formula & space group & system & theory & average distance between the defect C atom and 3 neighboring B atoms [Å] & average distance between the defect Be atom and 3 neighboring N atoms [Å] \\
\hline
BN (boron nitride) & #216 & substitutional C impurity at the N site paired with a substitutional Be impurity at the B site, charge -1, C3v symmetry & PBEsol at r²SCAN's lattice & 1.543 & 1.628 \\